Computed values

## H-covered 4H-SiC(11-20), reaction SiH3(g) + H* → SiH4(g) (abstraction by a radical) at a surface Si atom, 1.07 nm² cell
transition-state theory on ωB97M-V//r2SCAN+rVV10 with a CCSD(T) cluster correction results
remark: r2SCAN+rVV10 missed its lab check on barriers; a barrierless path may exist
log10 of the number of barrier crossings per second per free site from the gas at 1 Torr, 1100 °C: 4.5

## InGaZnO4 (P2/m), interstitial N, Ga and Zn ordered in rows, charge +1, spin 1, about Cs symmetry, nucleus: O with 1 Zn at 2.00 Å and 3 In at 2.14 to 2.17 Å, 2.84 Å from the atom with the most spin, mean of 2 alike
PBEsol on HSE06 geometries results
remark: this charge is never the stable one
isotropic hyperfine parameter a for ¹⁷O: -3.44 MHz
oxygen-17 anisotropic hyperfine constant b, defined by A∥ = a + 2b: -2.46 MHz
oxygen-17 quadrupole coupling constant (QCC): 0.85 MHz
site spin magnetisation (Voronoi-cell integration): 0.035 electrons

## InP, Alᵢ, 1×10²⁰ cm⁻³ of defects in the +3 charge state, neglecting phonon-carrier scattering
r2SCAN + T-matrix and Boltzmann transport results
remark: this method missed its lab check on dopants that give free carriers; the defect's scattering is probably a little low
phonon thermal conductivity at room temperature including only the defect's force-constant perturbation and not its mass: 23.7 W m⁻¹ K⁻¹

## Si–Si bond scission in SiH₃-SiH₃ (Si cluster model) by aqueous OH⁻, 3 added explicit waters, c(etchant) = 1 mol/L, along the associative path
r2SCAN-D4/SMD//B3LYP-D4 results
remark: this method missed its lab check
ΔG of the reactant complex vs. separated reactants (25 °C): 27.9 kJ/mol
first transition-state free energy referenced to the reactants at infinite separation (silicon–oxygen bond formation, 25 °C): 49.5 kJ/mol
Gibbs free energy of the first intermediate (adduct) relative to the separated reactants at 25 °C: 37.0 kJ/mol
Gibbs free energy ΔG at 25 °C of the second transition state, in which the Si–Si bond breaks, referenced to infinitely separated reactants: 44.5 kJ/mol
ΔG(IM2) relative to isolated reactants (bond cleaved, new group on central atom, T = 25 °C): 26.5 kJ/mol
Gibbs energy ΔG of transition state 3 (hydrogen transfer step) with respect to infinitely separated reactants at 25 °C: 21.6 kJ/mol

## SiCl₃N(CH₃)₂ on Co/Si-terminated CoSi(100)
r2SCAN+rVV10//rev-vdW-DF2 results
remark: the same calculation in rev-vdW-DF2 missed its lab check; an adsorbed state has a lower form, perhaps behind a barrier; the slab's lower magnetic state isn't used
surface binding energy of the adsorbate, Eb (negative if bound): -1.17 eV
E_form relative to CH₄, NH₃, SiH₄, HCl and H₂ gases: -2.17 eV

## single yttrium adatom on suspended monolayer GaS without defects, transition state for permeation through the layer
r2SCAN+rVV10 results
E_def of the sheet: 0.29 eV

## gas-phase dissociation AcOEt → OAc + C2H5, parent molecule: ethyl acetate
PBE0-D3(BJ)//ωB97X-D3(BJ) results
remark: not checked against measurements
dissociation energy at 0 K: 3.56 eV

## gas-phase ion-pair formation e⁻ + AlMe(vinyl) → AlMe⁺ + C2H3⁻ + e⁻
ωB97M-V//ωB97X-D3(BJ) results
remark: not checked against measurements
reaction threshold energy from thermochemistry at 0 K: 9.15 eV

## ruthenium complex Ru(cyclo-CH₂CHCHCHCHCH)(CO)₃ adsorbed on the (0001) face of Ru
rev-vdW-DF2 results
remark: some starts fell apart, so it may be short-lived
C-H bond length of the adsorbed species: 1.15 Å
r_max(C–O), adsorbate-internal bonds: 1.26 Å

## hydrogen transfer to the surface (Si₃H₈* → SiH₃SiHSiH₃* + H*) on Si-terminated C54-TiSi₂(111) with an initial Cl adatom density of 10.3 nm⁻², slab area 1.36 × 10⁻¹⁴ cm² per cell
RPBE//rev-vdW-DF2 results
remark: the layer has a lower arrangement that the search missed; the surface itself rearranges; counts from the reactant's rearranged layer; the top may be too high, as its layer is in a higher form than the reactant's; may include a further rebuilding of the surface; the clean surface was searched harder than the layer; it binds differently on the clean surface; the clean surface's value is doubtful
transition-state energy relative to that on the clean surface, both referenced to the gas phase: 2.91 eV

## B₂H₆ on free-standing graphene, adsorbed without dissociation, 0.77/nm²
r2SCAN+rVV10 results
minimum non-bonding separation of adsorbate H from surface C: 2.77 Å
largest change in B-H bond length on adsorption: 0.004 Å

## amorphous Ga2O3, O atom (bonded to 3 Ga; 3.16 Å from the defect) at an O vacancy holding one H (charge +1; as H on metal; the missing O was bonded to 3 Ga; nearest metals Ga at 1.8 Å, Ga at 1.8 Å, Ga at 2.6 Å, Ga at 3.1 Å and Ga at 3.4 Å)
r2SCAN results
remark: such values missed their lab check; a learned potential made the glass
electric quadrupole coupling constant C_Q of the O-17 nucleus: 6.77 MHz
electric-field-gradient (EFG) asymmetry η: 0.16